First-principles data

With RPBE, we obtain for SiO2 [P3121] (α-quartz structure, in biaxial tension in (0001), equal strains in the plane, free along its normal) a true stress averaged over the two in-plane directions at ε$_{biax}$ = 32% of 44.4 GPa.

With PBEsol ΔSCF on r2SCAN+rVV10 geometries, we obtain for a surface Ru atom (bonded to H, 6 Al and 4 Ru, and to Si of the adsorbate; 0.1 Å above the adsorbate-free surface's top heavy atom) beside reacted SiHMe3 (split into C2H6Si (on Ru), H (on Ru) and CH3 (on Ru)) on pristine RuAl (110) facet (θ = 1.00 nm⁻²) (remark: its lab check passed, but had no case like this; other products may be lower) a Ru 3d5/2 binding energy shift relative to the substrate peak of 0.33 eV.

Calculations on single Mo atom on free-standing ML 1H-WSe$_{2}$ with an in-plane Se divacancy, both vacancies in the top face at adjacent sites (adsorption from the upper side, relaxed) with r2SCAN+rVV10 (remark: this method missed its lab check) yield a Δz from the sheet mid-plane (positive upward) of 1.77 Å.

With transition-state theory on r2SCAN+rVV10, we obtain for the reaction [C4H9S]* + HfCl4 → Cl* + [C4H9S]HfCl3 at a full inhibitor layer of butanethiol (bound by BuSH + OH* → C4H9S* + H2O; 5.2 per nm²), less one molecule per cell, on amorphous InGaZnO4 with 6.9 OH per nm² (1.16 nm² cell, gas at 10 Pa) (remark: not checked against measurements; from a constrained structure, not a true saddle; in the adsorbed product the ligand only bridges to the surface; one patch of a glass that a learned potential made; the products lie above the transition state; the slab has a lower form; the top may be a constrained point on the way into the layer; with estimated vibrations) a log10 of the site-normalized net reaction rate in s⁻¹ at 150 °C, with competing channels neglected of -0.2, a log10 of the site-normalized net reaction rate in s⁻¹ at 250 °C, with competing channels neglected of 0.4 and a log10 of the site-normalized net reaction rate in s⁻¹ at 350 °C, with competing channels neglected of 0.1.

Calculations on a Ga atom (with a share of the trapped electrons; neighbours O at 1.87, 1.90 and 1.94 Å; nearest metal Ga at 2.39 Å; 4.55 Å from the defect) at interstitial H (charge -1; as a hydroxyl; nearest metals Ga at 2.5 Å, Ga at 2.5 Å, Ga at 2.8 Å, Ga at 3.0 Å and Ga at 3.0 Å) in amorphous Ga2O3 with r²SCAN (remark: such values missed their lab check; a learned potential made the glass; metals trap two of the electrons, and in HSE06 such forms are almost never as stable as charge +1; includes a lasting rearrangement of the glass) yield a ⁷¹Ga quadrupole coupling C_Q (eQV_zz/h) of 15.7 MHz and an asymmetry η$_{Q}$ of the quadrupole coupling tensor of 0.46.

Calculations on the gas-phase dissociation InMe(NH2) → InMe + NH2 with PBE0-D3(BJ)//ωB97X-D3(BJ) (remark: not checked against measurements) yield a BDE at 0 K of 1.62 eV.

With HSE06 on r2SCAN geometries, we obtain for an In atom (bonded to 5 O at 2.04 to 2.23 Å) in a-InGaO (In:Ga = 1:1) (undefected host, quenched structure no. 1) (remark: such values missed their lab check, which had only other elements; a learned potential made the glass) a QCC C_Q for In-115 of 190 MHz.

With HISS + one-dimensional multiphonon theory with HSE06 coupling, we obtain for Zn on Si's site next to interstitial H in diamond cubic Si [Fd-3m] (net spin 1 μB at charge 0 and 0 μB at charge -1) (remark: from an extrapolated curve; other routes probably dominate; such values missed their lab check badly, and real capture can be far faster) an electron capture cross section by direct multiphonon emission at room temperature for the defect in charge state 0 of 9e-24 cm².

Calculations on an O atom (bonded to 4 In; 2.68 Å from the defect) at an O vacancy holding two H (charge +2; as one H on metal and a hydroxyl; the missing O was bonded to 4 In; nearest metals In at 2.1 Å, In at 2.2 Å, In at 2.7 Å, In at 3.1 Å and In at 3.5 Å) in amorphous In-Zn oxide (In:Zn = 2:1) with r²SCAN (remark: not checked against measurements; a learned potential made the glass; without the cell's charged background, about 0.2 eV higher per unit of positive charge; with the core hole its sign may differ) yield an O 1s XPS binding energy shift (initial-state approximation) referenced to the mean of all O sites in the defect-free film of 0.07 eV and a defect-induced initial-state shift in the O 1s binding energy of the same atom of 0.23 eV.

Calculations on the reaction MoF6 → MoF5* + F* at a full inhibitor layer of trimethoxy(propyl)silane (bound by Si(nPr)(OMe)3 → SiC5H13O2* + CH2O* + ½ H2; 2.0 per nm²) on bare W(110) (1.48 nm² cell, gas at 10 Pa) with transition-state theory on r2SCAN+rVV10 (remark: not checked against measurements; from a constrained structure, not a true saddle; the adsorbed precursor is ionized, so this holds only at about one per cell; the inhibitors move aside, over an unknown barrier; the product can fall back, so it assumes a further step that takes 1 s; with estimated vibrations) yield a log10 of the site-normalized net reaction rate in s⁻¹ at 250 °C, with competing channels neglected of 4.2, a log10 of the site-normalized net reaction rate in s⁻¹ at 400 °C, with competing channels neglected of 3.7 and a log10 of the site-normalized net reaction rate in s⁻¹ at 550 °C, with competing channels neglected of 2.9.

With PBE0-D3(BJ), we obtain for the gas-phase reaction SeHF → Se + HF a magnitude of the imaginary frequency at the transition state of 1432 cm^-1, a TS Se-H bond distance (cleaving bond) of 1.604 Å, a TS Se-F bond distance (cleaving bond) of 2.063 Å and a d$_{TS}$(F-H), forming bond of 1.239 Å.

Calculations on O vacancy near the amorphous HfO$_{2}$/amorphous InGaZn$_{4}$O$_{7}$ interface (1.0 Å into the amorphous HfO2 from interface 1, total charge 0, reaction: the O vacancy + H2 → 2 H on its cations) with r2SCAN + transition-state theory with a kT/h prefactor (remark: one path at one site in one model; not checked against measurements) yield a log10 of the reverse-reaction rate per second with zero-point vibrational energy correction, 125 °C of -6.8 and a log10 of the reverse-reaction rate per second with zero-point vibrational energy correction, 400 °C of 1.5.

Calculations on a surface Hf atom (bonded to 6 O, and to Cl of the adsorbate; 1.4 Å below the adsorbate-free surface's top heavy atom) beside reacted HCl (split into Cl (on Hf) and H (on O)) on HfO$_{2}$ (amorphous, 6.7 surface OH per nm²) (θ = 0.84 nm⁻²) with r2SCAN ΔSCF on r2SCAN+rVV10 geometries (remark: its lab check passed, but had no case like this; one small patch, and a learned potential made the glass; its calibration, in a metal, may not carry over; other products may be lower; less sure for a transition metal in a compound) yield a Hf 4f7/2 BE (vs. E$_{vac}$ of the adsorbate-free surface, one-point calibration to experiment) of 21.53 eV.

With B3LYP-D4/C-PCM, we obtain for acidic Ge–N hydrolysis of Ge(OH)$_{3}$-NH$_{2}$ (oxidized Ge nitride surface cluster) with H$_{3}$O⁺(aq) (3 additional explicit water molecules, 1 M etchant, associative mechanism) (remark: this method missed its lab check) a free-energy increase ΔG at 25 °C between the two states identified by ωB97M-V as setting the barrier of 41.5 kJ mol⁻¹.

Calculations on the reaction of the HF$_{2}$⁻ anion with Si(OH)F$_{2}$–OSiH$_{3}$ (model compound for SiO$_{2}$) that cleaves the Si–O linkage in water (no further explicit waters, etchant at 1 mol/L, associative path) with r2SCAN-D4/SMD//B3LYP-D4 (remark: this method missed its lab check; the change with temperature is unreliable; with so few waters the separated reactants lie too high, so the etchant seems too reactive) yield a log10 of the reaction rate per bond in 1/s from the Eyring equation at 80 °C with 1 M etchant of 6.8.

With rev-vdW-DF2, we obtain for Hdmpd adsorbed on Ru(10-11) (Hdmpd: 2,4-dimethyl-1,3-pentadiene) a change in zero-point energy upon adsorption of -0.05 eV, an adsorbate net charge from Bader charge analysis of -0.39 e, a ΔΦ (after minus before adsorption) at one adsorbate per 0.93 nm² of -1.09 eV and a top harmonic vibrational frequency of the adsorbed species of 3047 cm^-1.

Calculations on a near-interface N dangling bond back-bonded to two Ga and one Al for SiO$_{2}$ on polar Al$_{0.25}$Ga$_{0.75}$N faces (0.8 Å into the Al0.25Ga0.75N from interface 2, the N face, (000-1), of Al0.25Ga0.75N against SiO2, total charge 0, reaction: N• + H2 → N-H + H) with LC-ωPBE + transition-state theory with a kT/h prefactor (remark: one path at one site in one model; not checked against measurements) yield a log10 of the reverse-reaction rate per second with zero-point vibrational energy correction, 125 °C of 2.0 and a log10 of the reverse-reaction rate per second with zero-point vibrational energy correction, 400 °C of 6.7.

Calculations on gaseous Co(CO)3(NO) with ωB97M-V//PBE0-D3(BJ) (remark: spin-contaminated) yield a spin multiplicity of the ground state of 1.

With rev-vdW-DF2, we obtain for CO adsorbed on the Al-terminated (001) face of θ-CuAl$_{2}$ after oxygen preadsorption to 10.9 atoms per nm² (in-plane cell area 1.46 nm²) (remark: the surface itself rearranges; the layer rearranges into a higher form than its reference, and a lower one may exist; an adsorbed state may be short-lived; the layer has a lower arrangement that the search missed; may include a further rebuilding of the surface) a nearest-neighbour C_ads–Al_surf distance of 1.97 Å, a nearest-neighbour C_ads–Cu_surf distance of 2.18 Å, a nearest-neighbour O_ads–Al_surf distance of 1.78 Å and an intramolecular C–O bond length of the adsorbed species of 1.38 Å.

With r2SCAN + T-matrix, we obtain for $\mathrm{Li_{i}}$ in beta-silicon nitride (defect charge of +1) (remark: not checked against measurements; the defect's scattering is probably a little low; a weak resonance can come from the cell's size; this method makes the pure crystal's conductivity far too high; rough, as an atom is too loosely held to be harmonic) a phonon frequency at the scattering resonance of 3.2 THz.

Calculations on an O atom (bonded to 3 In and 1 Ga; 3.74 Å from the defect) at an O vacancy holding one H (charge -1; as H on metal; the missing O was bonded to 2 In and 2 Zn; nearest metals Zn at 1.8 Å, Zn at 1.9 Å, In at 2.1 Å, In at 2.5 Å and Zn at 3.6 Å) in amorphous mixed oxide of indium, gallium and zinc in the atomic proportions 4:2:3 with r²SCAN (remark: such values missed their lab check; a learned potential made the glass; it may ionize in a larger cell; metals trap two of the electrons, and in HSE06 such forms are almost never as stable as charge +1) yield a C_Q(¹⁷O) of 1.81 MHz and an asymmetry η$_{Q}$ of the quadrupole coupling tensor of 0.66.

With scalar-relativistic ωB97M-V, we obtain for an isolated pair of neutral Ne and Cr atoms (lowest electronic state found, classical scattering by the repulsive part of the potential, by centre-of-mass energy) (remark: not checked against measurements) a σ$_{m}$ at 100 eV of 2.58 Å², a σ$_{m}$ at 300 eV of 1.37 Å², a σ$_{m}$ at 1000 eV of 0.655 Å² and a σ$_{m}$ at 3000 eV of 0.290 Å².

Calculations on the reaction CHO2* → H* + CO2 at a full inhibitor layer of HCOOH (bound by HCOOH → CHO2* + ½ H2; 6.7 per nm²) on clean Cu(111) (A = 1.48 nm² per cell) with rev-vdW-DF2//r2SCAN+rVV10 (remark: r2SCAN+rVV10 missed its lab check on layers' densities and losses; a higher saddle may lie on the way; other bonds change too) yield an activation energy of 0.86 eV.

With PBEsol on HSE06 geometries, we obtain for a $\mathrm{N_{O}}$-$\mathrm{V_{Al}}$ pair in corundum (alumina) (charge -3, spin 1/2, about C1 symmetry, nucleus: Al with 1 N at 1.82 Å and 5 O at 1.89 to 2.01 Å, 1.82 Å from the atom with the most spin) a ²⁷Al quadrupolar coupling constant of -10.3 MHz and an integrated spin magnetization in the atom's Voronoi volume of 0.005 electrons.